Simulation summary

Calculations on Bi1 Ga1 O2 S1 (No. 99) with DFT-LDA yield a bulk modulus of 113 GPa.

Calculations on Al1 B1 Ga2 N4 (No. 111) with GGA-PBEsol yield a bulk modulus of 226 GPa.

With GGA-PBEsol, we obtain for Mo1 V1 (No. 221) a bulk modulus of 244 GPa.

Calculations on Co1 P2 Rh1 Sr1 (No. 119) with HSE06 hybrid DFT yield a bulk modulus of 102 GPa.

Calculations on ordered AgPbBr0.5Cl2.5 (No. 8) with PET-MAD-S 1.6 (machine-learned potential) yield a bulk modulus of 20 GPa.

Calculations on Pt1 Ta2 W1 (No. 123) with EAM (force field) (remark: doubtful: it relaxed to a cell whose proportions differ from the given one's by over 8%) yield a bulk modulus of 207 GPa.

With PET-OMat-S (machine-learned potential), we obtain for Ge2 Pb1 Si7 (No. 160) a bulk modulus of 68 GPa.

With BEEF-vdW, we obtain for Ba2NbSnO6 (Fm-3m) a bulk modulus of 121 GPa.